Os3Ba5O15Cl (P63cm, #185); r2SCAN and HSE06; largest shear thickness coupling k2: 1.8 %; largest clamped film e31f: 0.17 C/m²; largest harvesting figure: 0.31 GPa
TeS (P1, #1); r2SCAN+rVV10 and r2SCAN; largest shear thickness coupling k2: 47.1 %; largest clamped film e31f: 1.13 C/m²; largest harvesting figure: 7.7 GPa
MgBeSi2P4 (I-4); DFT (r2SCAN); largest shear thickness coupling k2: 0.1 %; largest clamped film e31f: 0.06 C/m²; largest harvesting figure: 0 GPa
zinc telluride (P63mc, #186); r2SCAN+rVV10 and r2SCAN; largest shear thickness coupling k2: 0.0 %; largest clamped film e31f: 0.04 C/m²; largest harvesting figure: 0.02 GPa
HgBaS2 (Pmc21, #26); r2SCAN+rVV10 and r2SCAN; largest shear thickness coupling k2: 7.1 %; largest clamped film e31f: 0.46 C/m²; largest harvesting figure: 1.4 GPa
CaO3 (Aea2, #41); DFT (r2SCAN); largest shear thickness coupling k2: 15.3 %; largest clamped film e31f: 0.94 C/m²; largest harvesting figure: 14.1 GPa
HgAg2SiS4 (I-42m, #121); DFT (r2SCAN); largest shear thickness coupling k2: 6.5 %; largest clamped film e31f: 0.49 C/m²; largest harvesting figure: 2.1 GPa
thiospinel Cr4FeCuS8; r2SCAN+U and HSE06; largest shear thickness coupling k2: 0.0 %; largest clamped film e31f: 0.03 C/m²; largest harvesting figure: 0 GPa